Computed values

Formula	Space group	Method	Mean Sn-site bond distance (CN = 4) [Å]
SnAl₄MgN₆	#8	PBEsol	2.077
SnSiO4	P21	PBE	1.976
SnZrPb₂O₆	#8	PBE	2.071
SnO₂	#4	PBEsol	1.949